- Mo₃VSe₃Te₅ in P3m1, No. 156, neutral v_Se defect (site 1 of 3), 36-atom cell: DFT (LDA) density of states within about 0.4 eV of the Fermi energy 0.213 states/eV per atom, DOS spin polarization near EF 24.72 %, net spin magnetisation per cell 4.366 μB, maximum local spin moment 1.824 μB